1. AuCu2In (space group I-4m2, tetragonal): optB88-vdW atomic volume 16 Å^3/atom
2. MgZrIrTl (space group F-43m, cubic): DFT-LDA reciprocal of the direction-averaged inverse hole effective mass 0.492 mₑ, VRH shear modulus G 36.55 GPa, Young's modulus (Voigt–Reuss–Hill average) 101.3 GPa, elastic modulus C11 159.7 GPa, elastic modulus C12 142.2 GPa
3. La2Se3 (space group R-3c): HSE atomic volume 34 Å^3/atom
4. ordered SrTe0.25Se0.75 (space group P4/mmm, tetragonal): HSE calculated direct band gap 2.751 eV